Calculated properties

Task: estimate the r²SCAN result for tetragonal ZrMnRh2(0 0 1) surface (P4/mmm) (top layer half a plane of Rh, then ZrMn).
Answer: surface energy 2.32 J/m²

Q: What does r²SCAN give for the (101) surface of YAg2Si2 (I4/mmm) (ending in Ag over Si)?
A: The work function is 4.55 eV.

Q: What does r2SCAN+U give for orthorhombic Ba3CoRu2O9(0 0 1) surface (Cmcm) (top layer half a plane of Co, then BaO3)?
A: The surface energy is 1.02 J/m².

Task: estimate the r2SCAN with HSE06 band edges result for the point defect O_N in wurtzite aluminum nitride (optimal growth conditions for forming the defect) (remark: further charges may be stable).
Answer: formation energy with Fermi level in mid gap -0.06 eV

Q: What does r²SCAN give for the (10-10) surface of 1T-LiTiS2 (P-3m1) (ending in S over LiTi)?
A: The tensile surface stress averaged over directions is 0.6 N/m.

Q: What does HSE06 give for S vacancy in monoclinic NaSbS2 (C2/c)?
A: The transition level above valence band (+2/0) is 0.39 eV and the transition level below conduction band (+2/0) is 1.19 eV.

Q: What does r²SCAN give for tetragonal YIrIn5(1 0 0) surface (P4/mmm) (top layer half a plane of In, then YIrIn2)?
A: The tensile surface stress averaged over directions is 2.0 N/m.

Q: What does r²SCAN give for orthorhombic Ti4NiC2(0 0 1) surface (Cmcm) (top layer TiNi, then Ti)?
A: The work function is 4.21 eV.

Task: estimate the HSE06 result for the point defect V_Ga in monoclinic GaAl2Sb3 (Cc) (remark: further charges may be stable).
Answer: transition level above valence band (+1/-1) 0.30 eV and transition level below conduction band (+1/-1) 1.29 eV

Task: estimate the HSE06 result for the Y_Hf-Si_Hf complex in tetragonal hafnium silicate (I4_1/amd) (remark: the host may rearrange around Si_Hf–Y_Hf(+1); the host may rearrange around Si_Hf(+2)).
Answer: binding energy (positive if they attract) (Fermi level at the valence band's top) 0.54 eV

Q: What does r²SCAN give for the (001) surface of In7GaO12 (C2/c) (ending in InO2 over InGaO2, from the bulk band edges)?
A: The electron affinity is 4.70 eV.

Q: What does r²SCAN give for paired Cu-on-Y and Y-on-Cu antisites in orthorhombic Y2Cu2O5 (Pna2_1) (charge: 0)?
A: The energy to exchange two nearby atoms is 2.06 eV.